First-principles data

RhCu2Al (F-43m); r2SCAN meta-GGA; lowest optical phonon at the zone centre (negative if imaginary): 164.4 cm⁻¹
SrZnGa (P63/mmc); r2SCAN meta-GGA; volume: 25.0 Å³ per atom
InGeO3 (#162); HLE16; mean electron mass: 0.29 electron masses
Hg4S3Se (#8); r2SCAN meta-GGA; mean distance from the Hg site to its 4 nearest neighbours: 2.595 Å
Hf2N (#164); WC (remark: doubtful: it includes the strain energy of another functional's geometry); energy of formation: -1.32 eV per atom
Th2N2Se (#164); GGA-PBEsol; lattice constant a: 4.006 Å; lattice constant c: 7.104 Å; density: 9.606 g/cm³; mean distance to the nearest neighbour: 2.510 Å [measured: a = 4.029, c = 7.156 Å (Ce2O2S type, X-ray diffraction), density = 9.43 g/cm³ (Ce2O2S type, X-ray density, X-ray diffraction)]
Ta2NbSi3C6 (P3m1); HSE06 hybrid DFT; energy of formation: 0.01 eV per atom
Cs5CuO2Te (P4/mmm); GGA-PBEsol (remark: without LO-TO splitting); top optical phonon: 608 cm⁻¹
NaScCdCl6 (#143); DD-RSH-CAM; computed smallest direct gap: 5.504 eV
Mg2La2Pd (#139), +3% biaxial strain in the (001) plane, other dimensions held; PET-MAD-S 1.6 (machine-learned potential) (remark: without LO-TO splitting); top optical phonon: 198 cm⁻¹
Sn2Ge4Se2Te3S (#8); r2SCAN meta-GGA (remark: doubtful: the cell and its end members may not have kept one structure); energy of mixing from SnGe2SeTe2 and SnGe2SeS2 in the P3m1 structure: 14.63 meV/atom
VPt5 (#123); WC; density of states within about 0.2 eV of the Fermi level: 1.193 states/eV per atom
Sc2TiSnO7 (#8); DFT-LDA (remark: doubtful: it includes the strain energy of another functional's geometry); energy of formation: -3.20 eV per atom
L10 PtPd; GGA-PBEsol; resistivity from phonons at 300 K (in the basal plane): 7.740 μΩ cm; resistivity from phonons at 300 K (along c): 8.107 μΩ cm; electron-phonon coupling constant λ: 0.398; electrons' mean free path at 300 K: 7.057 nm
Cs2SeI4 (I4/mmm); GGA-PBEsol (remark: without LO-TO splitting); top optical phonon: 152 cm⁻¹
VWRhPt (Pmmm), +1.5% shear strain between [100] and [001]; PBEsol+SOC; computed band gap: 0.00 eV